First-principles data

Compound; Symmetry; System; Method; Work function [eV]
(100)-oriented VMo surface; No. 59; 9.2 Å thin film; vdW-DF3-opt1; 4.4
(010)-oriented Rb2TiF5 surface; No. 71; 12.6 Å thin film; optB88-vdW; 2.1